Computed values

We ran r²SCAN on FrCsTiCl<sub>6</sub> [F-43m] and found that its mean high-frequency relative permittivity is 2.997, its directionally averaged long-wavelength refractive index is 1.731 and its Δn (n<sub>e</sub> − n<sub>o</sub>) is 0.000.
When Sc3In3Ga2N8 [P2/m] is calculated with GAM, the mean high-frequency relative permittivity is 9.467 and the directionally averaged long-wavelength refractive index is 3.077.